Computed values

With r²SCAN, we obtain for LiSiB₆ in R-3m an elastic shear modulus of 166 GPa and a Young's modulus of 377 GPa.